{"formula": "ZrSnO4", "sg": "I41/a, no. 88", "xc": "r2SCAN", "remark": "doubtful: the cell and its end members may not have kept one structure", "energy of mixing from ZrO2 and SnO2 in the P42/nmc structure [meV/atom]": -20.60}
{"formula": "Zr3SnO8", "sg": "I-42m", "xc": "SevenNet-0 (machine-learned potential)", "remark": "doubtful: the cell and its end members may not have kept one structure", "energy of mixing from ZrO2 and SnO2 in the P42/nmc structure [meV/atom]": -11.01}
{"formula": "ZrSn3O8", "sg": "I-42m, no. 121", "xc": "MS-PBEl", "remark": "doubtful: the cell and its end members may not have kept one structure", "energy of mixing from ZrO2 and SnO2 in the P42/nmc structure [meV/atom]": -5.321}